First-principles data

[r²SCAN] Li2O2 (Pnma): field gradient Vzz (O) = 30.7 ×10²¹ V/m², field gradient's asymmetry (O) = 0.00, quadrupole coupling size (O) = 19.0 MHz, highest NQR line (O) = 5.71 MHz
[r²SCAN] Ca-Mg-Ga compound CaMg4Ga2 (#136): field gradient Vzz (Ca) = -1.11 ×10²¹ V/m², field gradient's asymmetry (Ca) = 0.02, quadrupole coupling size (Ca) = 1.09 MHz, highest NQR line (Ca) = 0.234 MHz, field gradient Vzz (Mg) = 1.09 ×10²¹ V/m², field gradient's asymmetry (Mg) = 0.04
[r2SCAN+rVV10] sodium silver copper chloride (Na2AgCuCl4) (#31): field gradient Vzz (Na) = -0.41 ×10²¹ V/m², field gradient's asymmetry (Na) = 0.25, quadrupole coupling size (Na) = 1.03 MHz, highest NQR line (Na) = 0.523 MHz, field gradient Vzz (Ag) = 7.68 ×10²¹ V/m², field gradient's asymmetry (Ag) = 0.10
[r²SCAN] strontium rhodium boride (SrRh6B4) (#191): field gradient Vzz (Sr) = 9.05 ×10²¹ V/m², field gradient's asymmetry (Sr) = 0.00, quadrupole coupling size (Sr) = 66.7 MHz, highest NQR line (Sr) = 11.1 MHz, field gradient Vzz (Rh) = 3.63 ×10²¹ V/m², field gradient's asymmetry (Rh) = 0.61
[r2SCAN+U] NaGeWO5 (#15): field gradient Vzz (Na) = 1.26 ×10²¹ V/m², field gradient's asymmetry (Na) = 0.03, quadrupole coupling size (Na) = 3.16 MHz, highest NQR line (Na) = 1.58 MHz, field gradient Vzz (Ge) = 2.16 ×10²¹ V/m², field gradient's asymmetry (Ge) = 0.33
[r2SCAN+rVV10] potassium silver titanium bromide (KAgTiBr6) (#163): field gradient Vzz (Ti) = -0.29 ×10²¹ V/m², field gradient's asymmetry (Ti) = 0.00, quadrupole coupling size (Ti) = 1.76 MHz, highest NQR line (Ti) = 0.377 MHz, field gradient Vzz (Br) = 18.2 ×10²¹ V/m², field gradient's asymmetry (Br) = 0.37
[r²SCAN] PbSc2Se4O12 (#1): field gradient Vzz (Pb) = 10.2 ×10²¹ V/m², field gradient's asymmetry (Pb) = 0.50
[r²SCAN] Hf-Fe-Zn compound Hf2FeZn (#123): field gradient Vzz (Hf) = 1.44 ×10²¹ V/m², field gradient's asymmetry (Hf) = 0.00, quadrupole coupling size (Hf) = 117 MHz, highest NQR line (Hf) = 25.1 MHz, field gradient Vzz (Fe) = 0.77 ×10²¹ V/m², field gradient's asymmetry (Fe) = 0.00